compound  symmetry  case  method  remark  result
W$_{2}$MoS$_{4}$Te$_{2}$  Cm  two-dimensional crystal, layer count 1  SG4  -  harmonic mean of the directional hole effective masses 5.888 mₑ
Ir$_{2}$IBr$_{5}$  P1  -  rVV10  doubtful  harmonic mean of the directional hole effective masses 2.102 mₑ
TeP$_{2}$O$_{6}$F$_{2}$  P-3  -  LDA  -  harmonic mean of the directional hole effective masses 2.692 mₑ
Ba$_{2}$Ca$_{7}$Se$_{3}$Te$_{6}$  Cm  -  LDA  -  harmonic mean of the directional hole effective masses 0.342 mₑ; alloy formation enthalpy from the P-3m1 parent compounds Ca$_{3}$SeTe$_{2}$ and Ba$_{3}$SeTe$_{2}$ 36.60 meV per atom
ScGa$_{11}$Ge$_{6}$O$_{30}$  P1  -  r²SCAN+rVV10  doubtful  harmonic mean of the directional hole effective masses 2.118 mₑ
Cs$_{2}$SrZn$_{2}$S$_{4}$  C2/m  -  optB88-vdW  doubtful  harmonic mean of the directional hole effective masses 0.869 mₑ
CaZrGe$_{2}$O$_{7}$  C2  -  WC  -  harmonic mean of the directional hole effective masses 2.173 mₑ
CdIn4P4Se  R3m  -  PBEsol  -  harmonic mean of the directional hole effective masses 0.117 mₑ; isotropic shear modulus μ (Hill approximation) 28.11 GPa; isotropic Young's modulus in the Voigt–Reuss–Hill (VRH) scheme 73.48 GPa; C$_{11}$ 107.6 GPa; C$_{12}$ 43.86 GPa
Cd$_{2}$Hg$_{2}$ZnS$_{5}$  Cm  -  PBEsol  -  harmonic mean of the directional hole effective masses 0.167 mₑ; isotropic shear modulus μ (Hill approximation) 19.21 GPa; isotropic Young's modulus in the Voigt–Reuss–Hill (VRH) scheme 52.37 GPa; Hill-averaged Poisson ratio 0.363; polycrystalline longitudinal sound velocity 3.870 km/s
Ba5Pb3O8  I4mm  -  r²SCAN+D3(BJ)  doubtful  harmonic mean of the directional hole effective masses 1.156 mₑ
Zn$_{2}$CdHgTe$_{2}$Se$_{2}$  C2  -  PBEsol  -  harmonic mean of the directional hole effective masses 0.096 mₑ; alloy formation enthalpy from the I-42m parent compounds Zn$_{2}$CdHgSe$_{4}$ and Zn$_{2}$CdHgTe$_{4}$ 7.740 meV per atom
CrSeI  Pmmn  -  r²SCAN+rVV10  -  harmonic mean of the directional hole effective masses 0.206 mₑ; maximum atom-resolved spin moment 3.059 μ_B